Ta2NbVW2Mo2 (Cmcm) was studied in r²SCAN, where its average distance from V to its 8 nearest neighbors equals 2.750 Å.